DFT results

Calculations on SnSeO5 (space group #15) with HSE06 yield a lattice constant a of 7.057 Å, a lattice constant b of 8.802 Å, a lattice constant c of 7.192 Å, a density of 4.540 g/cm³, a mean distance to the nearest neighbour of 1.720 Å and a β of the conventional cell of 114.6 °.
With r2SCAN, we obtain for substitutional aluminum on the indium site (site 1 of 2) in CsInBr3 (space group #148) (1 out of 6) a lattice constant a of 8.134 Å, a lattice constant c of 19.58 Å, a mean distance from the doped site to its 6 nearest neighbours of 2.526 Å and a change in volume per atom of -2.121 %.